First-principles data

VFe6Al5 [C2/m] / r2SCAN (remark: metallic, and in good metals electrons carry most of the heat) / Pugh ratio (K/G) 1.09 / longitudinal wave speed cL 6.43 km s⁻¹ / shear wave velocity 4.14 km s⁻¹ / mean sound speed 4.54 km s⁻¹ / T_Debye 588 K / κL,min 1.5 W/mK